CCSD(T)//ωB97X-D3(BJ) run on dissociative electron attachment to gas-phase CH₂CN yielding CHCN⁻ + H, parent molecule: cyanomethyl radical (remark: not checked against measurements) finished: 0 K thermochemical threshold energy = 2.46 eV
ωB97X-D3(BJ) run on gaseous CF2ClBr⁻, doublet, anion of: bromochlorodifluoromethane finished: C partial atomic charge (Hirshfeld) = 0.03 e, net charge on each F atom from Hirshfeld population analysis = -0.12 e, Cl partial atomic charge (Hirshfeld) = -0.17 e, Br partial atomic charge (Hirshfeld) = -0.63 e, Hirshfeld spin density on C = 0.47, Hirshfeld atomic spin population of each F = 0.05
r2SCAN with HSE06 band edges run on B1 magnesium monoxide, Al interstitial defect (remark: a lower state may be missing; the host's gap may be too narrow) finished: charge-state transition level (2+/1+) referenced to the VBM = 4.82 eV, charge-state transition level (2+/1+) under the CBM = 1.72 eV
r2SCAN run on F_O in low-density a-InGaZnO₄ (5.24 g/cm³), at an O site originally bonded to Ga at 1.83 Å, Zn at 1.98 Å, In at 2.05 Å (remark: a learned potential made the glass; not checked against measurements; one site in one model) finished: V_O filling energy per ½F₂ (charge 0 vacant, +1 occupied, εF at the CBM, negative if energy is released) = -4.06 eV, V_O filling energy per ½F₂ (charge +2 vacant, +1 occupied, εF at the CBM, negative if energy is released) = -4.63 eV
r2SCAN + T-matrix and Boltzmann transport run on 4H-carborundum, Mn substituting for Si, 4H polytype, quasi-cubic (k) Si site, charge +1, 2 unpaired electrons, no free-carrier scattering, 1e20 defects/cm³, 300 K, relaxation-time approximation (remark: this method missed its lab check on dopants that give free carriers; the defect's scattering is probably a little low; leaves out scattering by the defect's spin or reorientation) finished: frequency below which phonons carry 50% of the heat = 3.3 THz, mean free path below which phonons carry 50% of the heat = 1300 nm
rev-vdW-DF2 run on RhCl(PF₃)* on O-precovered Rh(111), 6.0 O nm⁻², 1.01 nm² cell finished: q_Bader(ads) = 0.22 e, work-function difference between the surface with and without the adsorbate = -0.45 eV, highest unscaled harmonic adsorbate frequency ω_max = 870 cm⁻¹
a mean-field microkinetic model on rev-vdW-DF2 (worse than guessing on published processes) run on Al₃Ti film grown by thermal ALD from sequential TiF₄ and Al(CH₃)₃ exposures, in that order, on Al-terminated Al₃Ti(110), doses: 10 Pa for 2 s then 100 Pa for 10 s, with 5 s purges (remark: this model missed its lab check; saturation is unsure, as dense layers rebuild the surface; the cycles deposit an excess of the co-reactant's metal, with solid C favoured; the co-reactant alone keeps depositing its own metal) finished: net Al growth per cycle at 400 °C = 2.4 atoms/nm², net Ti growth per cycle at 400 °C = 0.00 atoms/nm²
transition-state theory on r2SCAN+rVV10 run on bare Cu(111), reaction [C2H5S]* + Ru(EtCp)2 → EtCp* + [C2H5S]Ru(EtCp) (Ru(EtCp)2 = bis(ethylcyclopentadienyl)ruthenium) at a full inhibitor layer of ethanethiol (bound by EtSH → C2H5S* + ½ H2; 6.1 per nm²), less one molecule per cell,, 1.48 nm² cell, gas at 10 Pa (remark: not checked against measurements; a lower path may exist; from a constrained structure, not a true saddle; with estimated vibrations) finished: log₁₀ of the net reaction rate per surface site (s⁻¹) at 150 °C, side reactions ignored = -38.0, log₁₀ of the net reaction rate per surface site (s⁻¹) at 250 °C, side reactions ignored = -30.8, log₁₀ of the net reaction rate per surface site (s⁻¹) at 350 °C, side reactions ignored = -25.9